Calculated properties

Q: What does PBE give for a two-dimensional crystal of Se4SnTi?
A: The electron work function is 5.79 eV.

Task: estimate the LDA+SOC result for a sheet of TiSSe (+1.2% uniaxial strain in its plane, at right angles to a shortest lattice vector).
Answer: electron work function 5.73 eV